r2SCAN+rVV10 gives Sr2OIF [No. 67] a theoretical lowest direct energy gap with spin–orbit effects of 3.49 eV.
r2SCAN+rVV10 gives SnF2 (tin difluoride) [No. 164] a theoretical lowest direct energy gap with spin–orbit effects of 3.73 eV.
r2SCAN+rVV10 gives InSb2S4F [C2/m] a theoretical lowest direct energy gap with spin–orbit effects of 1.47 eV.
r2SCAN+rVV10 predicts that TlAgTeO3 [Iba2] has a theoretical lowest direct energy gap with spin–orbit effects of 2.45 eV.